When orthorhombic Mn2Ca3O7 (Cmc21) (at 300 K) is calculated with r2SCAN+U, the lattice thermal conductivity κL in the a direction is 4.3 W/(m·K), the b-axis lattice thermal conductivity is 4.7 W/(m·K) and the lattice thermal conductivity κl in the c direction is 5.0 W/(m·K).